Simulation summary

[r²SCAN] scandium titanium nitride (ScTi₅N₆) (C2/m), at 4 GPa: lattice parameter along the a axis = 5.218 Å, unit-cell parameter b = 9.033 Å, c = 5.217 Å, crystallographic density D_x = 5.276 g/cm3, mean nearest-neighbour distance = 2.107 Å